Q: What does r2SCAN + T-matrix give for a Gd substitutional on Ga in ZnInGaO4 [R3m] (ordered structure, neutral charge state) (remark: not checked against measurements; the real, disordered material conducts heat much less well)?
A: The lowest resonant phonon-scattering frequency (sharp or broad, from the scattering phase shifts) is 2.3 THz.